Calculated properties

Calculations on the (110) surface of BeGeN2 in Pna21 with DFT (r2SCAN) (remark: may be polar) yield a surface formation energy of 2.24 J/m2.
With r2SCAN, from the optical spectrum, we obtain for Cu5Li2Zn5 in P3m1, #156 a conduction-electron plasma energy of 7.82 eV.
Calculations on Ac2HO2P in Imm2, #44 with r2SCAN+D4 yield an enthalpy of formation of -2.49 eV atom⁻¹.
With HSEsol, we obtain for Ga2GeO5 in C2/m a magnetization M of 0.00 μB/atom.
With r2SCAN+U+rVV10, we obtain for Cl6VW in P-31m, #162 (remark: the magnetic order is undecided) a magnetization M of 0.00 μB/atom.
Calculations on AlSe (aluminium monoselenide) in R3m, #160 with HSE06+D3 yield a calculated band-gap energy of 1.70 eV.
Calculations on Ba6Hf5O18Pt in R-3m, #166 with DFT (r2SCAN) yield an enthalpy of formation of -3.30 eV atom⁻¹.
Calculations on In3Se4 in C2/m, #12 with r2SCAN+rVV10 yield a bulk elastic modulus of 47 GPa.
Calculations on TaVRe2 in Fm-3m with DFT (r2SCAN) yield a V/N of 15.1 Å3/atom.
Calculations on a (010) slab of CsPrS2SeZn in Cmcm, #63 with r2SCAN+rVV10 (remark: may be polar) yield a surface formation energy of 0.83 J/m2.
Calculations on the (01-18) surface of HfTaCN in R-3m with DFT (r2SCAN) yield a work function φ of 2.95 eV.
Calculations on Al5Cu4Ni in C2/m, #12 with DFT (r2SCAN) yield an enthalpy of formation of -0.32 eV atom⁻¹.
Calculations on B8V3 in Fmmm, #69 (spin-orbit: if heavy) with anisotropic Eliashberg theory in r2SCAN yield an anisotropic Eliashberg Tc with the r2SCAN functional (incl. SOC correction, if any) of 0.5 K.
Calculations on BiCuPbTe3 in Pnma, #62 with hybrid DFT (HSE06) yield a V/N of 30.8 Å3/atom.
Calculations on GeTe2Se2S6O18F6 in P-1 with r2SCAN+D4 yield a shear modulus G of 6 GPa and an elastic modulus (E) of 14 GPa.
With DFT (r2SCAN), we obtain for CrB4 in Pnnm a magnetization M of 0.00 μB/atom.